Simulation summary

* Zn4PtLa5 (P4/mmm), (110) surface plane, 5.2 Å film: HSE06 (remark: doubtful: it includes the strain energy of another functional's geometry) surface energy σ 0.9 J/m^2